Calculated properties

[PBE+D3(BJ)] Au3Na2(100) surface (space group No. 71), slab thickness = 9.5 Å (remark: doubtful: it includes the strain energy of another functional's geometry): surface energy σ = 0.8 J m⁻²
[DFT-PBE] CuSnZn(110) surface (space group No. 69), slab thickness = 9.1 Å: surface energy σ = 0.6 J m⁻²
[DFT (r2SCAN)] O2Sm2Te(101) surface (space group No. 139), slab thickness = 3.8 Å (remark: doubtful: it includes the strain energy of another functional's geometry): surface energy σ = 0.7 J m⁻²
[PET-MAD-S 1.6 (machine-learned potential)] TiVWN3 (space group Amm2), (010) surface, 4.3 Å film: surface energy σ = 3.2 J m⁻²
[DFT-PBE] ilmenite-type NaNbO3(10-11) surface (space group No. 148), slab thickness = 8.9 Å (remark: doubtful: it includes the strain energy of another functional's geometry): surface energy σ = 0.7 J m⁻²
[DFT (r2SCAN)] ordered Mg0.5Cd0.5Se(11-20) surface (space group No. 160), slab thickness = 8.5 Å (remark: doubtful: it includes the strain energy of another functional's geometry): surface energy σ = 0.4 J m⁻²
[MACE-MPA-0 (machine-learned potential)] CeO2(100) surface (space group No. 141), slab thickness = 6.4 Å: surface energy σ = 0.6 J m⁻² [observed: CeO2 (Fm-3m): mean surface energy = 0.86 J/m² (surface enthalpy, hydrated surface, averaged over facets, calorimetry on nanoparticles)]
[LAK] rock-salt NSc(001) surface (space group No. 225), slab thickness = 15.8 Å (remark: doubtful: it includes the strain energy of another functional's geometry): surface energy σ = 1.3 J m⁻²